Calculated properties

1. P at the Cu(111)/TiN(111) coincidence interface with Ti-terminated TiN, most stable solute position, Γ = 1/0.66 atoms/nm², 4:3 interface supercell, twisted by 30°, TiN lattice strained -2.4% and -2.4%: r2SCAN (remark: an idealized interface, with no sites tried inside the TiN) shortest P-Cu distance from the solute 2.33 Å, shortest P-Ti distance from the solute 2.61 Å, Bader charge of the P solute -1.02 e, Voronoi volume of the P solute 12.0 Å³